Calculated properties

monoclinic BaIn2As2 (space group No. 11)
functional: r2SCAN+rVV10
hole mass (at 15° from [10−1]): 0.42 m_e
hole mass (along b): 0.64 m_e
hole mass (along [101]): 1.2 m_e

RbIn4Br5 (space group I4/m)
functional: r2SCAN+rVV10
formation energy: -0.93 eV per atom